{"compound": "hexagonal Nb2Os3Si", "space_group": "P63/mmc", "method": "r2SCAN", "cell volume per atom [Å^3/atom]": 15.3}
{"compound": "UO2(OH)2·H2O", "space_group": "Pnc2", "method": "r²SCAN+D4", "magnetization M [μB per atom]": 0.00}
{"compound": "monoclinic NaCrF3", "space_group": "C2/c", "method": "r²SCAN+U", "remark": "the magnetic order is undecided", "magnetization M [μB per atom]": 0.80}
{"compound": "Ba3Al4Ge4", "space_group": "P-6m2", "method": "r2SCAN", "cell volume per atom [Å^3/atom]": 30.5}
{"compound": "MnFeO3", "space_group": "Cc", "method": "r2SCAN", "ΔEf [eV atom⁻¹]": -1.86}
{"compound": "cubic La4Mn3O12", "space_group": "Im-3m", "method": "r2SCAN", "maximum local magnetic moment [Bohr magnetons]": 2.30, "volume magnetization μ0M [T]": 0.00, "min(E_non-FM) − EFM [meV per magnetic atom]": -31}
{"compound": "hexagonal Gd2RuAl3", "space_group": "P63/mmc", "method": "PBE", "magnetization M [μB per atom]": 2.38}
{"compound": "hexagonal Gd2AuAs2", "space_group": "P63/mmc", "method": "r2SCAN", "cell volume per atom [Å^3/atom]": 23.3}
{"compound": "Cs3Bi2Mn2O9", "space_group": "R32", "method": "r²SCAN+U", "volumetric mass density [g/cm3]": 5.78, "decomposition energy (negative if stable) [meV per atom]": 178}
{"compound": "pyrochlore Lu2V2O7", "system": "double counting: following, kelvin: 600", "method": "PBEsol+DMFT at 600 K", "magnetic-ion character at the poorer band edge in DMFT, set to 0 if gapless or if a wide band determines the gap [%]": 84}
{"compound": "high-temperature lithium borohydride", "method": "HSE06", "theoretical bandgap energy [eV]": 8.14}
{"compound": "monoclinic Na3GaS3", "space_group": "P21/c", "method": "r2SCAN", "volumetric mass density [g/cm3]": 2.49, "decomposition energy (negative if stable) [meV per atom]": -2, "cohesive energy [eV atom⁻¹]": 3.36}
{"compound": "triclinic C3H2N2Cl12", "space_group": "P1", "method": "PBE+D3", "theoretical minimum direct band gap [eV]": 3.01}
{"compound": "RbMn2AsTe", "space_group": "I4mm", "method": "r2SCAN", "theoretical minimum direct band gap [eV]": 1.29}
{"compound": "monoclinic NaB2H7", "space_group": "C2", "method": "r2SCAN", "shear modulus μ [GPa]": 7.8, "Young's modulus [GPa]": 20}
{"compound": "Li2Mn2OTe2", "space_group": "Cmcm", "method": "r2SCAN", "degree of spin polarisation of a current flowing in the best direction [%]": 0.0, "max. AM spin splitting [eV]": 0.00, "average altermagnetic (AM) splitting of opposite-spin bands [eV]": 0.000, "altermagnetic (AM) stabilisation energy ΔE = min(E_non-AM) − min(EAM) [meV per magnetic atom]": -5.0}